Calculations on NiRu3As6P2 (P2/m) with r2SCAN meta-GGA yield a bulk elastic modulus of 157 GPa.
Calculations on hexagonal SrPt3Zn2 (No. 191) with r2SCAN meta-GGA yield a Drude plasma frequency of 5.38 eV, a root-mean-square Fermi velocity of 7.85 ×10⁵ m/s, a resistivity–mean free path product (ρλ) of 14.0 ×10⁻¹⁶ Ω m², a minimum unscreened plasma frequency of 3.85 eV, a max. plasma freq. of 7.57 eV and a figure of merit ρλ along the optimal transport axis of 8.07 ×10⁻¹⁶ Ω m².
With r²SCAN+SOC, we obtain for cubic LiBa2AgH6 (No. 225) a spin splitting of the valence band of 0.00 meV, a spin-splitting parameter α of the valence band of 0.00 eV Å, a conduction-band spin splitting of 0.00 meV and a spin-splitting strength α in the conduction band of 0.00 eV Å.
With r2SCAN meta-GGA, we obtain for tetragonal CaCo4Ge6 (No. 121) a formation energy of -0.2 eV per atom.